First-principles data

According to CCSD(T)//PBE0-D3(BJ), the gas-phase reaction PH2(NEt2) → PH2(NHEt) + C2H4 (remark: not checked against measurements) has a molar enthalpy of reaction, Δ_rH_m, at 298 K of 70.4 kJ/mol.
According to PW6B95-D3(BJ)//ωB97X-D3(BJ), the gas-phase insertion WBr5 + SiH2 → W(SiH2Br)Br4 (remark: the same calculation in ωB97M-V missed its lab check on transition metals' reaction enthalpies; strong spin-orbit coupling is left out; the bond is only partly broken in the product) has a H(products) − H(reactants) at 298 K of -269.3 kJ/mol.
At the r2SCAN-D4//PBE0-D3(BJ) level, the gas-phase reaction CH3N(CH3)CHO → HN(CH3)2 + CO (remark: not checked against measurements) shows a 298 K enthalpy of reaction of 106.8 kJ/mol.
According to r2SCAN-D4//PBE0-D3(BJ), the gas-phase reaction In(hfac)3 + H2O → In(OH)(hfac)2 + Hhfac (hfac: hexafluoroacetylacetonato) (remark: not checked against measurements) has a molar enthalpy of reaction, Δ_rH_m, at 298 K of 101.6 kJ/mol.
According to ωB97M-V//PBE0-D3(BJ), the gas-phase reaction Ru(chd)(CO)3 → Ru(chd)(CO)2 + CO (chd: 1,3-cyclohexadiene) (remark: this method missed its lab check) has a 298 K enthalpy of reaction of 158.8 kJ/mol.
At the ωB97M(2)//PBE0-D3(BJ) level, the gas-phase reaction SiMe3(NEt2) + H2O → SiMe2(NEt2)(OH) + CH4 shows a molar enthalpy of reaction, Δ_rH_m, at 298 K of -113.2 kJ/mol.
According to r2SCAN-D4//ωB97X-D3(BJ), the gas-phase ligand exchange Al(N(CH3)2)3 + Al(CH3)3 → Al(N(CH3)2)2(CH3) + Al(N(CH3)2)(CH3)2 (remark: not checked against measurements) has a H(products) − H(reactants) at 298 K of -19.1 kJ/mol.
According to CCSD(T)//PBE0-D3(BJ), the gas-phase reaction Se(OEt)2 → SeH(OEt) + MeCHO (remark: not checked against measurements) has a molar enthalpy of reaction, Δ_rH_m, at 298 K of 15.7 kJ/mol.
According to PW6B95-D3(BJ)//ωB97X-D3(BJ), the gas-phase reaction IrF6 + HI → IrF5I + HF (remark: the same calculation in ωB97M-V missed its lab check on transition metals' reaction enthalpies; strong spin-orbit coupling is left out) has a H(products) − H(reactants) at 298 K of -81.0 kJ/mol.
According to PW6B95-D3(BJ)//ωB97X-D3(BJ), the gas-phase protolysis RuOF4 + HCl → RuOClF3 + HF (remark: the same calculation in ωB97M-V missed its lab check on transition metals' reaction enthalpies) has a H(products) − H(reactants) at 298 K of -42.6 kJ/mol.
At the PBE0-D3(BJ)//ωB97X-D3(BJ) level, the gas-phase abstraction reaction of GeCl4 with CH3 to give GeCl3 and CH3Cl shows a H(products) − H(reactants) at 298 K of 24.6 kJ/mol.
At the PBE0-D3(BJ)//ωB97X-D3(BJ) level, the gas-phase addition reaction of MoO2Cl2 with H2 giving MoH(O)(OH)Cl2 (remark: not checked against measurements) shows a H(products) − H(reactants) at 298 K of 53.4 kJ/mol.
At the ωB97M-V//PBE0-D3(BJ) level, the gas-phase reaction Al(iBu)3 + H2O → Al(iBu)2(OH) + isobutane (remark: not checked against measurements) shows a molar enthalpy of reaction, Δ_rH_m, at 298 K of -143.1 kJ/mol, a ΔG_rxn at 298 K and 1 bar of -152 kJ/mol, a ΔG_rxn at 500 K and 1 bar of -161 kJ/mol and a ΔG_rxn at 700 K and 1 bar of -169 kJ/mol.
At the PBE0-D3(BJ) level, the gas-phase reaction Si(NMe2)3(OEt) → SiH(NMe2)3 + MeCHO (remark: not checked against measurements) shows a molar enthalpy of reaction, Δ_rH_m, at 298 K of 183.5 kJ/mol and a reaction entropy at a temperature of 298 K and a pressure of 1 bar of 183 J/(mol K).
At the r2SCAN-D4//PBE0-D3(BJ) level, the gas-phase reaction Ru(acac)2(CO)2 → Ru(acac)2(CO) + CO (acac: acetylacetonate) (remark: the same calculation in ωB97M-V missed its lab check) shows a 298 K enthalpy of reaction of 198.1 kJ/mol.
According to ωB97M-V//ωB97X-D3(BJ), the bimolecular gas-phase exchange SiH2I2 + Al(C2H5)3 → SiHI2CH2CH3 + AlH(C2H5)2 (remark: not checked against measurements) has a H(products) − H(reactants) at 298 K of -24.7 kJ/mol, a ΔG of reaction at 100 °C and 1 bar of -26.6 kJ/mol, a ΔG of reaction at 200 °C and 1 bar of -27.5 kJ/mol, a ΔG of reaction at 300 °C and 1 bar of -28.4 kJ/mol and a ΔG of reaction at 400 °C and 1 bar of -29.4 kJ/mol.
At the ωB97M-V//ωB97X-D3(BJ) (ωB97X-V for some structures) level, gas-phase abstraction from Ni(dmap)2 by atomic H to form Ni(CH3N(CH3)CHCH(CH3)O)(dmap) and H2 (dmap: 1-dimethylamino-2-propoxide) (remark: this method missed its lab check on transition metals' reaction enthalpies; spin-contaminated) shows a H(products) − H(reactants) at 298 K of -42.0 kJ/mol, a ΔG of reaction at 100 °C and 1 bar of -62.4 kJ/mol, a ΔG of reaction at 200 °C and 1 bar of -67.5 kJ/mol, a ΔG of reaction at 300 °C and 1 bar of -72.6 kJ/mol and a ΔG of reaction at 400 °C and 1 bar of -77.6 kJ/mol.
According to PW6B95-D3(BJ)//ωB97X-D3(BJ), the gas-phase reaction CH3C(O)OH + SiF(OSiH3)3 → HF + Si(OSiH3)3(OC(O)(CH3)) (second reactant: a molecular model of a fluoride; surface modeled: silica) (remark: not checked against measurements) has a H(products) − H(reactants) at 298 K of 36.9 kJ/mol.
According to r2SCAN+rVV10//PBE0-D3(BJ), the gas-phase reaction Al(CH2CHCH2)(C2H5)2 → Al(C2H5)2 + CH2CHCH2 (remark: not checked against measurements) has a 298 K enthalpy of reaction of 271.4 kJ/mol.
At the r2SCAN-D4//PBE0-D3(BJ) level, the gas-phase reaction GeH3(nPr) → GeH4 + propene (remark: not checked against measurements) shows a molar enthalpy of reaction, Δ_rH_m, at 298 K of 100.4 kJ/mol.
At the r2SCAN-D4//PBE0-D3(BJ) level, the gas-phase reaction TeH(vinyl) → Te + C2H4 (remark: not checked against measurements; spin-orbit coupling is treated only roughly) shows a molar enthalpy of reaction, Δ_rH_m, at 298 K of 75.9 kJ/mol.
According to CCSD(T)//ωB97X-D3(BJ), gas-phase SiH4 activation by RhCl(PF3) through oxidative addition to yield RhH(SiH3)Cl(PF3) (remark: the same calculation in ωB97M-V missed its lab check on transition metals' reaction enthalpies) has a H(products) − H(reactants) at 298 K of -197.5 kJ/mol.
At the r2SCAN+rVV10//PBE0-D3(BJ) level, the gas-phase reaction cyclo[C(C(CH3)2)CHCHC(CH2)CHCH] → cyclo[C(C(CH2)(CH3))CHCHC(CH2)CHCH] + H shows a 298 K enthalpy of reaction of 265.9 kJ/mol.
According to RPBE//PBE0-D3(BJ), the gas-phase reaction Al(CH3CH(CH2)CH3)2(hfac) → Al(CH3CH(CH2)CH3)(hfac)(CH3) + CH3CHCH2 (hfac: hexafluoroacetylacetonate) (remark: not checked against measurements) has a 298 K enthalpy of reaction of 26.8 kJ/mol.